First-principles data

Q: What does HSE06 give for Br_S in 3R-molybdenum disulfide (substitutional site 3a, coordination number 3 with Mo ligands, mean bond length at the site 2.40 Å)?
A: The shortest Br–Mo bond length, q = 0 is 2.59 Å, the bromine displacement from the lattice site in the 0 charge state is 0.31 Å, the shortest Br–Mo bond length, q = -1 is 2.69 Å and the bromine displacement from the lattice site in the -1 charge state is 0.34 Å.